Simulation summary

C1 Cl1 La2 N3 (space group Cmmm), hole-type charge carriers by r²SCAN + spin-orbit coupling -> Seebeck coefficient at 300 K (doping 1e+18 per cm³) 572 μV/K, Seebeck coefficient at 300 K (doping 1e+19 per cm³) 376 μV/K, Seebeck coefficient at 300 K (doping 1e+20 per cm³) 193 μV/K, Seebeck coefficient at 300 K (doping 1e+21 per cm³) 46 μV/K